Computed values

crystal & symmetry & case & method & remark & result \\
\hline
an O vacancy with added H near the interface of amorphous HfO2 on amorphous In3GaZn2O8 & - & 0.0 Å into the amorphous HfO2 from interface 2 & DFT-HSE06 & one site in one model; includes a wider rearrangement of the stack; a lower structure may be missing; the passivant doesn't stay bonded at the defect; not checked against measurements & binding energy (positive if bound) relative to interstitial H 5.6 Å into the amorphous HfO2 (Fermi level at the VBM of amorphous In3GaZn2O8) 0.07 eV; binding energy (positive if bound) relative to interstitial H 5.6 Å into the amorphous HfO2 (Fermi level at mid-gap of amorphous In3GaZn2O8) 0.07 eV; binding energy (positive if bound) relative to interstitial H 5.6 Å into the amorphous HfO2 (Fermi level at the CBM of amorphous In3GaZn2O8) 0.07 eV \\
clean (0001) surface of ruthenium & - & reaction Ta(NMe2)5 → Ta(NMe2)4* + NMe2* (Ta(NMe2)5 = pentakis(dimethylamido)tantalum) at a full inhibitor layer of aniline (bound by aniline → C6H6N* + ½ H2; 1.9 per nm²), less one molecule per cell,, 1.57 nm² slab cell, gas phase at 10 Pa & transition-state theory on rev-vdW-DF2//r²SCAN+rVV10 & not checked against measurements; an unconfirmed saddle; the product can fall back, so it assumes a further step that takes 1 s; with estimated vibrations & log10 of the net rate per site in s⁻¹, ignoring competing reactions (150 °C) -4.8; log10 of the net rate per site in s⁻¹, ignoring competing reactions (250 °C) -7.5; log10 of the net rate per site in s⁻¹, ignoring competing reactions (350 °C) -9.4 \\
the reaction Si3H8* + Cl* → SiH3SiH2SiH2* + HCl* on Si-terminated C49-TiSi2(021) (axes a < c < b) & - & - & harmonic transition-state theory on RPBE//rev-vdW-DF2 & an adsorbate has partly split & log10 of the forward rate constant in s⁻¹ (200 °C, per site at unit coverages) -2.8; log10 of the forward rate constant in s⁻¹ (300 °C, per site at unit coverages) 0.3; log10 of the forward rate constant in s⁻¹ (400 °C, per site at unit coverages) 2.4 \\
ClF3 on hydroxylated monoclinic ZrO2(-111) with 4.5 bridging OH per nm² & - & coverage 0.75 per nm², reacted: split into FCl (on O) and 2 × F (on Zr), 2 Cl-F bonds opened & rev-vdW-DF2//r²SCAN+rVV10 & not checked against measurements; other products may be lower & reactive adsorption energy from the gas (negative if exothermic) -2.76 eV \\
diamond-cubic Ge & Fd-3m & Cu on Ge's site & DFT-HSE06 & - & distance from the Cu atom to its nearest neighbour, Ge (charge -1) 2.29 Å; displacement of the Cu atom from the lattice site (charge -1) 0.02 Å; distance from the Cu atom to its nearest neighbour, Ge (charge -2) 2.29 Å; displacement of the Cu atom from the lattice site (charge -2) 0.03 Å; distance from the Cu atom to its nearest neighbour, Ge (charge -3) 2.27 Å; displacement of the Cu atom from the lattice site (charge -3) 0.08 Å \\
the reaction Ti(NH3)F4* → Ti(NH2)(HF)F3* on N/Ti-terminated TiN(100) & - & - & harmonic transition-state theory on RPBE//rev-vdW-DF2 & - & log10 of the forward rate constant in s⁻¹ (200 °C) -3.2; log10 of the forward rate constant in s⁻¹ (300 °C) -0.4; log10 of the forward rate constant in s⁻¹ (400 °C) 1.5; log10 of the backward rate constant in s⁻¹ (300 °C) 12.1 \\
pristine rhodium (111) substrate & - & surface Rh atom (bonded to 9 Rh, and to N of the adsorbate; 0.3 Å above the adsorbate-free surface's top heavy atom; one of 3 alike) beside intact adsorbed HfCp(NMe2)3, θ = 1.01 nm⁻² & r²SCAN ΔSCF on r²SCAN+rVV10 geometries & its lab check passed, but had no case like this & core-level Rh 3d5/2 binding energy (from the Fermi level, calibrated to one measured line) 307.20 eV; core-level Rh 3d5/2 binding-energy shift (relative to the substrate's own line) -0.02 eV; initial-state part of the Rh 3d5/2 shift (relative to the substrate's own line) -0.22 eV; final-state (screening) part of the Rh 3d5/2 shift (relative to the substrate's own line) 0.20 eV \\
gas-phase reaction SiF4(AsH3) → SiF4 + AsH3 & - & - & ωB97M-V//PBE0-D3(BJ) & not checked against measurements; a ligand is only loosely held & bond dissociation enthalpy at 298 K 2.8 kJ/mol; Gibbs energy of reaction at 298 K and 1 bar -25 kJ/mol; Gibbs energy of reaction at 500 K and 1 bar -48 kJ/mol; Gibbs energy of reaction at 700 K and 1 bar -71 kJ/mol \\